Calculated properties

mBEEF gives S-site Cl (Cl_{S}) in Pd2AgS3 (P-3m1, no. 164) (site fraction 1/18) (remark: doubtful: it includes the strain energy of another functional's geometry) a ΔE_sub of -0.4 eV.
vdW-DF2 predicts that the (100) surface of SrInN (P4/nmm) (3.8 Å film) has an ionisation energy of 2.6 eV.
DFT-r2SCAN predicts that a neutral vanadium vacancy (Vac_{V}) in Hf3VC4 (Pm-3m, no. 221) (32-atom supercell, elemental reference states) has an energy of formation of 5.2 eV.
DFT-HSE06 gives YNiCuZn (R3m, no. 160) an average DOS within approximately ±0.2 eV of the Fermi level of 0.450 states/eV per atom and a mean Fermi speed of 6.542 10⁵ m/s.